## a single Mo adatom on Co(0001) with Zn in a quarter of its top layer
transition-state theory on r2SCAN+rVV10 with RPBE's prefactor results
remark: not checked against measurements; the added element's arrangement is assumed
jump rate per path along the easiest diffusion direction at 25 °C: 680 s⁻¹
jump rate per path along the easiest diffusion direction at 100 °C: 78000 s⁻¹
jump rate per path along the easiest diffusion direction at 250 °C: 1.7e+07 s⁻¹
jump rate per path along the easiest diffusion direction at 400 °C: 3.5e+08 s⁻¹

## isolated neutral Sn–Ba diatomic system, lowest state identified, atoms colliding head-on, vs. initial relative kinetic energy
scalar-relativistic LDA results
remark: not checked against measurements
classical turning point at 1 eV: 2.252 angstrom
classical turning point at 3 eV: 2.114 angstrom
classical turning point at 10 eV: 1.881 angstrom
classical turning point at 30 eV: 1.611 angstrom
classical turning point at 100 eV: 1.284 angstrom
classical turning point at 300 eV: 1.007 angstrom

## adsorbed TiBr<sub>4</sub> on Si–Ti-terminated C54-TiSi<sub>2</sub>(131) (lattice constants ordered a < b < c)
RPBE//rev-vdW-DF2 results
remark: the same calculation in rev-vdW-DF2 missed its lab check on binding energies; some starts fell apart, so it may be short-lived
G<sub>ads</sub> (harmonic), 10 Pa, 200 °C: -0.34 eV
G<sub>ads</sub> (harmonic), 10 Pa, 300 °C: -0.07 eV
G<sub>ads</sub> (harmonic), 10 Pa, 400 °C: 0.20 eV

## isolated neutral Na–Tl diatomic system, lowest state found, referenced to the free atoms
scalar-relativistic LDA results
remark: not checked against measurements; lacks spin-orbit coupling, which matters here
interatomic potential at 1.5 Å: 14.45 eV
interatomic potential at 1.6 Å: 9.884 eV
interatomic potential at 1.8 Å: 4.627 eV
interatomic potential at 2 Å: 1.953 eV
interatomic potential at 2.2 Å: 0.571 eV
interatomic potential at 2.4 Å: -0.192 eV

## TS3 (YCl<sub>2</sub>(H<sub>2</sub>O)-OY(OH)<sub>2</sub>(H<sub>2</sub>O) + H<sub>3</sub>PO<sub>4</sub>, Y–O cleavage path, Y<sub>2</sub>O<sub>3</sub> cluster model, aq.), 3 further explicit waters, etchant at 1 mol/L, a path on which the metal first binds the new group; at this point: Y-O breaks
B3LYP-D4/C-PCM results
r(Y–O_leaving): 3.133 angstrom
imaginary frequency magnitude: 102 1/cm

## Si(100)-(2×1), with one OH and one H on each dimer, and every OH on the same side of the row, Zr atom (in C8H25N4Zr; bonded to 4 N, and to O of the surface) of reacted Zr(NMe2)4 (turned into C8H25N4Zr (with H from the slab, on O)), coverage 0.85 per nm²
r2SCAN ΔSCF on r2SCAN+rVV10 geometries results
remark: not checked against measurements; other products may be lower; less sure for a transition metal in a compound
initial-state part of the Zr 3d5/2 shift (relative to Zr bonded to 4 N in gaseous Zr(NMe2)4): 0.93 eV

## an O vacancy near the interface of Al2O3 on 4H-SiC(0001), 5.3 Å into the amorphous Al2O3 from interface 2, the C face, (000-1), of 4H-SiC against Al2O3, at a site bonded to 3 Al
hybrid DFT (HSE06) results
remark: one site in one model
integrated spin density in charge state +2: 0.00 μB
nearest Al–Al spacing across the vacancy for q = +2: 3.38 angstrom

## aqueous conversion of [In(C6H6O7)(H2O)4]⁺ (pentagonal bipyramidal, singlet, ligand bound by 1 alcohol OH and 2 carboxyl O, protonated at carboxyl O and coordinated alcohol O) to [In(C6H6O7)(H2O)6]⁺ (pentagonal bipyramidal, singlet, ligand bound by 1 carboxyl O, protonated at alcohol O and carboxyl O), balanced by liquid water; ligand, in any protonation state: citrate
r2SCAN-D4/SMD//B3LYP-D4 with no outer waters results
remark: not checked against measurements
ΔG° at 25 °C: 4.6 kJ/mol

## β-Si3N4(0001) with 6.0 NH2 and 6.0 NH per nm², reaction N-Hf(C5H5)(NMe2)2* + N2H4 → N-Hf(C5H5)(NMe2)(NHNH2)* + HNMe2 (co-reactant's ligand exchange; following N-H* + HfCp(NMe2)3 → N-Hf(C5H5)(NMe2)2* + HNMe2; the grafted Hf is bonded to one NH of the surface), 1.50 nm² cell
transition-state theory on rev-vdW-DF2//r2SCAN+rVV10 results
remark: r2SCAN+rVV10 missed its lab check on barriers
log₁₀ of the first-order rate constant for reaction from the adsorbed state, in s⁻¹, at 300 °C: 5.4
log₁₀ of the first-order rate constant for reaction from the adsorbed state, in s⁻¹, at 400 °C: 6.4

## amorphous gallium zinc oxide with an atomic Ga:Zn ratio of 2:1, Ga atom (bonded to 4 O and 1 H; to 5 O without the defect; 1.94 Å from the defect) at an O vacancy holding one H (charge -1; as H on metal; the missing O was bonded to 3 Ga; nearest metals Ga at 1.9 Å, Ga at 1.9 Å, Ga at 2.3 Å, Zn at 3.2 Å and Ga at 3.3 Å)
DFT (r2SCAN) results
remark: such values missed their lab check; a learned potential made the glass; metals trap two of the electrons, and in HSE06 such forms are almost never as stable as charge +1
⁷¹Ga NMR quadrupolar coupling parameter C_Q: 26.9 MHz
η<sub>Q</sub>: 0.30

## insertion reaction SiCl(CH<sub>3</sub>)<sub>3</sub> + SiH<sub>2</sub> → CH<sub>3</sub>Si(CH<sub>3</sub>)<sub>2</sub>SiH<sub>2</sub>Cl in the gas phase
transition-state theory with Eckart tunneling on ωB97M-V//ωB97X-D3(BJ) results
remark: this method missed its lab check on rates; overstated, as the saddle lies below the reactants; may be far slower at low pressure
log10(k<sub>∞</sub>/k<sub>coll</sub>) at 100 °C: -4.6
log10(k<sub>∞</sub>/k<sub>coll</sub>) at 200 °C: -4.7
log10(k<sub>∞</sub>/k<sub>coll</sub>) at 300 °C: -4.7
log10(k<sub>∞</sub>/k<sub>coll</sub>) at 400 °C: -4.7

## dissociation of CHNH<sub>2</sub>* into CNH<sub>2</sub>* and H* on N-terminated ε-TaN(10-11)
r2SCAN+rVV10//rev-vdW-DF2 results
remark: the same calculation in rev-vdW-DF2 missed its lab check
activation energy (E<sub>a</sub>) relative to the adsorbed reactant state: 1.01 eV

## vacancy of Se beside a vacancy of Se across the layer in free-standing monolayer SnSe (puckered)
hybrid DFT (HSE06) results
remark: depends on the cell's size; not checked against measurements
neutral defect formation energy relative to bulk Se: 3.81 eV
neutral defect formation energy (Sn-rich): 2.23 eV
neutral defect formation energy (Se-rich): 3.81 eV

## clean (0001)-oriented ruthenium surface, recoil ejection of Ru from the surface, kick along the outward normal to the Ru atom, which has 9 Ru-Ru bonds to the surface and is outermost, 0.76 nm² cell at 0 K
PBEsol on r2SCAN geometries results
remark: the same calculation in r2SCAN missed its lab check on differences between elements' cohesive energies
single-point removal energy of neutral Ru with no geometry optimization: 9.72 eV

## the gas-phase dissociative electron attachment e⁻ + AsClBr2 → AsClBr + Br⁻
PBE0-D3(BJ)//ωB97X-D3(BJ) results
remark: not checked against measurements
thermochemical threshold E<sub>th</sub>(0 K): -0.67 eV

## amorphous mixed oxide of indium, gallium and zinc in the atomic proportions 1:3:2, O atom (bonded to 1 In, 1 Ga and 1 Zn; 2.52 Å from the defect) at an O vacancy holding one H (charge -1; as H on metal; the missing O was bonded to 1 In, 1 Ga and 2 Zn; nearest metals Ga at 1.5 Å, Zn at 1.9 Å, Zn at 2.6 Å, In at 2.7 Å and Ga at 3.6 Å)
HSE06 on r2SCAN geometries results
remark: such values missed their lab check; a learned potential made the glass; it may ionize in a larger cell; metals trap two of the electrons, and in HSE06 such forms are almost never as stable as charge +1
NQCC C_Q for ¹⁷O: 5.54 MHz